We ran DFT-r2SCAN on Sn replacing In, plus added H, near the interface of an amorphous HfO2 layer on amorphous In2O3 (3.0 angstroms inside the In2O3 (amorphous) from interface 1) (remark: one site in one model; shallow levels aren't counted; includes a wider rearrangement of the stack) and found that its lowest-formation-energy charge state with the Fermi level at the valence band edge of amorphous In2O3 is 4 e and its stable charge state at the CBM of amorphous In2O3 is 2 e.
When an isolated neutral Y–Cs atom pair (lowest electronic state found, head-on collision, vs. center-of-mass energy) is calculated with scalar-relativistic LDA (remark: not checked against measurements), the r_min at 1 eV is 2.433 angstrom, the r_min at 3 eV is 2.220 angstrom, the r_min at 10 eV is 1.925 angstrom, the r_min at 30 eV is 1.619 angstrom, the r_min at 100 eV is 1.277 angstrom and the r_min at 300 eV is 0.975 angstrom.
When the reaction MoHCp(CO)* → MoCp(CO)* + H* on Mo(110) is calculated with harmonic transition-state theory on RPBE//rev-vdW-DF2 (remark: close to its periodic image, so may depend on the cell's size), the log10(k_rev/s⁻¹) at 300 °C, per site at unit coverages is 13.1.
When PtGe2 in Pnnm (r2SCAN structure, axes c < a < b) is calculated with r2SCAN + Boltzmann transport with a constant mean free path (remark: this method missed its lab check), the low-field Hall coefficient R_0 for H ∥ a at T = 295 K is 8.65 ×10⁻¹⁰ m³/C, the ordinary Hall effect (OHE) coefficient in a weak b-axis magnetic field at 295 K (negative for electrons) is 3.32 ×10⁻¹⁰ m³/C, the normal Hall coefficient at 295 K in a weak magnetic field parallel to c (negative for n-type conduction) is 4.95 ×10⁻¹⁰ m³/C and the ordinary R_H at 295 K (low-field limit, directional average, negative if electron-like) is 5.64 ×10⁻¹⁰ m³/C.
We ran r2SCAN with a full core hole on an O atom (neighbours Zn at 1.85 Å (which has 3 O), Zn at 1.97 Å (5 O), In at 2.09 Å (5 O); 2.97 Å from the defect) at an O vacancy (charge +2; the missing O was bonded to 2 In, 1 Ga and 1 Zn; nearest metals Zn at 2.5 Å, In at 2.5 Å, Ga at 2.7 Å, In at 2.8 Å and Zn at 3.1 Å) in amorphous-phase InGaZnO4 (1 eV smearing, energy calibration from the experimental ZnO peak position) (remark: such values missed their lab check; a learned potential made the glass) and found that its E_onset (O K-edge, σ = 0.25 Mb) is 531.54 eV, its O K-edge absorption centroid position in the 528–548 eV window is 538.79 eV, its O K-edge XAS peak position (1st of 3 peaks) is 533.5 eV, its hν at the 2nd of 3 O K-edge absorption maxima is 536.9 eV and its O K-edge absorption peak energy (3rd of 3 peaks) is 543.0 eV.
When electron-impact cracking of SnCl4(NH3) gas to SnCl4⁺ + NH3 + 2e⁻ is calculated with r2SCAN-D4//ωB97X-D3(BJ) (remark: not checked against measurements), the thermodynamic energy threshold E_thr at 0 K is 11.66 eV.
When the polar dissociation of an isolated TeCl(NH2) molecule to TeCl⁺ and NH2⁻ by electron impact is calculated with B2GP-PLYP-D3(BJ)//ωB97X-D3(BJ) (remark: not checked against measurements), the thermodynamic energy threshold E_thr at 0 K is 10.48 eV.
When a C vacancy near the interface of SiO2 on 4H-SiC(11-20) (4-fold Si-coordinated site in 4H-SiC, 6.8 Å away from interface 2) is calculated with HISS (remark: one site in one model; the same calculation in HSE06 missed its lab check), the (+2/+1) charge transition level above the VBM of 4H-SiC is 1.92 eV, the (+1/0) charge transition level above the VBM of 4H-SiC is 1.99 eV and the (0/-2) charge transition level above the VBM of 4H-SiC is 3.15 eV.
When gaseous CuF (name: copper monofluoride) is calculated with r2SCAN-D4//ωB97X-D3(BJ) (remark: not checked against measurements; the double hybrid and the other functionals disagree), the adiabatic IE is 10.28 eV.
When heavily arsenic-doped 3C-SiC (F-43m, doping concentration 1.8×10²¹ cm⁻³, 3.7% C-site substitution) (periodically doped with neutral impurities, r2SCAN cell parameters from before doping, excluding SOC) is calculated with TASK on r2SCAN geometries (remark: not checked against measurements), the doping-induced shift of the lowest sublevel of the split valence band edge is -0.526 eV, the spectral weight of the lowest VBM-derived level is 16 %, the change in energy with doping of the next-to-lowest level arising from valence band edge splitting is 0.128 eV and the spectral weight carried by the second-lowest component of the split valence band maximum is 82 %.
When NiAl(110) / TaN(0001) (WC type, Ta-terminated) coincidence interface containing interstitial F (1 solute per 1.51 nm², 13:20 surface unit cell match, twist angle 16.1°, TaN strain 1.5% and -0.6%) is calculated with RPBE (remark: not checked against measurements; an idealized interface, with no sites tried inside the TaN), the minimum segregation energy over all sites, referenced to an interstitial site in bulk NiAl (negative = attractive) is -1.39 eV.
When an ordered monolayer of the amine C10H6F17N (R-NH2 → RNH2*, R = 1H,1H,2H,2H-perfluorodecyl) on adsorbate-free Cu2O(111) (1.61 × 10¹⁴ molecules/cm², 1 per cell) is calculated with BEEF-vdW on rev-vdW-DF2 geometries (remark: this kind of calculation missed its lab check; such changes were mostly too negative; a non-stoichiometric surface may be more stable; includes a rearrangement of the surface; the reference surface relaxed to a lower form), the work function change upon coating (vacuum level shift, no band bending) is -0.92 eV.